First-principles data

rSCAN gives cubic gallium monoarsenide (uniaxial strain ∥ [110]: +2.4%, transverse dimensions constant) an energy relative to the unstrained cell of 5.682 meV/atom and a uniaxial stress, positive in tension of 3.264 GPa.
PET-MAD-S 1.6 (machine-learned potential) gives hexagonal diamond elemental silicon in P6₃/mmc ([1-100]–[11-20] shear strain: +1.5%) an energy relative to the unstrained cell of 0.632 meV/atom and a shear stress of 0.754 GPa.
SevenNet-l3i5 (machine-learned potential) predicts that B2 cobalt monoaluminide in Pm-3m (ε_[001] = +2%, uniaxial) has an energy relative to the unstrained cell of 2.112 meV/atom and a uniaxial stress, positive in tension of 2.882 GPa.
r2SCAN predicts that alpha-germanium(II) telluride in R3m (under biaxial strain of +2.4% in the (0001) plane) has an energy relative to the unstrained cell of 8.737 meV/atom and a mean in-plane stress, positive in tension of 2.095 GPa.
PET-OMat-S (machine-learned potential) gives wurtzite aluminium nitride ((0001) in-plane biaxial strain of +2%, no out-of-plane cell relaxation) an energy relative to the unstrained cell of 12.70 meV/atom and a mean in-plane stress, positive in tension of 9.175 GPa.
r2SCAN predicts that silver thioaluminate in P3m1 (ε_[0001] = +0.75%, uniaxial) has an energy relative to the unstrained cell of 0.514 meV/atom and a uniaxial stress, positive in tension of 1.239 GPa.
PET-OMAD-S (machine-learned potential) predicts that InBN₂ in P-4m2 ((001) in-plane biaxial strain of +1%, no out-of-plane cell relaxation) has an energy relative to the unstrained cell of 2.824 meV/atom and a mean in-plane stress, positive in tension of 4.461 GPa.
PET-OMat-S+D3(BJ) (machine-learned potential) predicts that rutile germanium(IV) oxide (under biaxial strain of +0.75% in the (001) plane) has an energy relative to the unstrained cell of 1.122 meV/atom and a mean in-plane stress, positive in tension of 2.452 GPa.
PET-MAD-S 1.6 (machine-learned potential) predicts that CsO in Immm (+1.2% biaxial strain in the (001) plane) has an energy relative to the unstrained cell of 1.230 meV/atom and a mean in-plane stress, positive in tension of 0.621 GPa.
PET-OMat-S+D3(BJ) (machine-learned potential) gives NaCl-type barium monosulfide ((001) in-plane biaxial strain of +2.4%, no out-of-plane cell relaxation) an energy relative to the unstrained cell of 12.41 meV/atom and a mean in-plane stress, positive in tension of 2.375 GPa.
PET-MAD-S 1.6+D3(BJ) (machine-learned potential) gives InGaAlN3 in P3m1 (-2.4% biaxial strain in the (0001) plane, other dimensions held) an energy relative to the unstrained cell of 20.01 meV/atom and a mean in-plane stress, positive in tension of -11.42 GPa.
MACE-MPA-0 (machine-learned potential) predicts that AlB2-type niobium diboride (ε_[0001] = +1%, uniaxial) has an energy relative to the unstrained cell of 0.724 meV/atom and a uniaxial stress, positive in tension of 2.450 GPa.
r2SCAN predicts that L12 Ag₃Mg in Pm-3m (under biaxial strain of -0.8% in the (001) plane) (remark: doubtful) has an energy relative to the unstrained cell of 0.434 meV/atom.
LDA predicts that ScAlN2 in P-4m2 (+2% biaxial strain in the (001) plane) has an energy relative to the unstrained cell of 5.119 meV/atom and a mean in-plane stress, positive in tension of 3.269 GPa.
AM05 predicts that magnesium germanium nitride in P3m1 (under biaxial strain of -0.75% in the (0001) plane) has an energy relative to the unstrained cell of 1.284 meV/atom and a mean in-plane stress, positive in tension of -2.299 GPa.
PBEsol gives wurtzite zinc monoxide in P6₃mc (under biaxial strain of -0.8% in the (0001) plane) an energy relative to the unstrained cell of 1.399 meV/atom and a mean in-plane stress, positive in tension of -1.681 GPa.
Stillinger-Weber (force field) predicts that sphalerite zinc monoselenide (under biaxial strain of +1% in the (111) plane) has an energy relative to the unstrained cell of 1.604 meV/atom and a mean in-plane stress, positive in tension of 1.143 GPa.
rev-vdW-DF2 gives carbon in R-3m (under biaxial strain of -3% in the (0001) plane) an energy relative to the unstrained cell of 67.91 meV/atom and a mean in-plane stress, positive in tension of -42.82 GPa.
r2SCAN gives Nb3Sb in Pm-3n (-1.2% uniaxial strain along [001]) an energy relative to the unstrained cell of 2.353 meV/atom and a uniaxial stress, positive in tension of -3.382 GPa.
PBEsol gives delafossite CuGaO2 in R-3m (+1.2% uniaxial strain along [0001]) an energy relative to the unstrained cell of 2.016 meV/atom and a uniaxial stress, positive in tension of 5.066 GPa.
r2SCAN gives cristobalite-like boron orthophosphate (under biaxial strain of +1% in the (001) plane) an energy relative to the unstrained cell of 0.218 meV/atom and a mean in-plane stress, positive in tension of 0.889 GPa.
PBEsol predicts that ceria (CeO2) in Fm-3m (+1% uniaxial strain along [111]) has an energy relative to the unstrained cell of 0.561 meV/atom and a uniaxial stress, positive in tension of 1.589 GPa.
GFN1-xTB (tight binding) gives ordered Ge₀.₅Si₀.₅C in R3m ((11-20) in-plane biaxial strain of -3.6%, no out-of-plane cell relaxation) an energy relative to the unstrained cell of 48.48 meV/atom and a mean in-plane stress, positive in tension of -19.14 GPa.
AM05 gives platinous sulfide in P4₂/mmc (under biaxial strain of -3% in the (001) plane) an energy relative to the unstrained cell of 16.29 meV/atom and a mean in-plane stress, positive in tension of -4.731 GPa.